Task: estimate the RPBE result for a (10-10) slab of AlIn2Ga3As6 (P31m) (6.1 Å film).
Answer: electron affinity 4.06 eV

Q: What does DFT-LDA give for Au (Fm-3m)?
A: The density of states within about 0.4 eV of the Fermi level is 0.303 states/eV per atom.

Q: What does GGA-PBEsol give for SrPbZrRuO6 (I-4)?
A: The density of states within about 0.4 eV of the Fermi level is 0.307 states/eV per atom, the spin polarisation near the Fermi level is -57.61 %, the largest spin moment on one atom is 1.371 μB and the energy of mixing from Sr2ZrRuO6 and Pb2ZrRuO6 in the I4/m structure is -1.620 meV/atom.

Task: estimate the optB86b-vdW result for a neutral missing O atom (next to 1 Ti and 2 Zr) in ordered Zr0.5Ti0.5O2 (Pmc21) (24-atom cell, from the pure elements) (remark: doubtful: it includes the strain energy of another functional's geometry).
Answer: defect formation energy 5.84 eV

Task: estimate the optB86b-vdW result for neutral interstitial Li in YSc5N6 (P-3m1) (36-atom cell, from the pure elements) (remark: doubtful: it includes the strain energy of another functional's geometry).
Answer: defect formation energy 2.07 eV

Task: estimate the rev-vdW-DF2 result for a sheet of TiPtSe2Te2 (Cm) (1 layer) (remark: doubtful: the gap is so narrow that the bands may be crossed or inverted).
Answer: calculated band gap 0.06 eV

Q: What does vdW-DF-C09 give for BaSrZrTiO6 (Pmm2)?
A: The mean electron mass is 0.58 m_e.

Task: estimate the rSCAN result for a (101) slab of KInTe2 (I4/mcm) (5.7 Å film) (remark: doubtful: it includes the strain energy of another functional's geometry).
Answer: surface energy 0.16 J/m2

Task: estimate the HSEsol result for a (110) slab of cubic AlAs (8.0 Å film).
Answer: calculated band gap 1.82 eV
Measurements on bulk AlAs (F-43m) find a band gap of 2.16 eV (approximate).

Q: What does PET-OMat-S (machine-learned potential) give for a neutral missing Se atom in ordered CdSe0.5Te0.5 (R3m) (28-atom cell, from the pure elements)?
A: The defect formation energy is 2.65 eV.

Task: estimate the GGA-PBE result for a Pb-on-Al substitution (site 1 of 5) in ordered W0.5Mo0.5Al5 (P312) (10% Pb).
Answer: density of states within about 0.4 eV of the Fermi level 0.266 states/eV per atom

Q: What does GGA-PBEsol give for SnGeSiC (Pmn21)?
A: The density of states within about 0.4 eV of the Fermi level is 0.290 states/eV per atom and the energy of mixing from Ge2SiC and Sn2SiC in the Pmn21 structure is -17.77 meV/atom.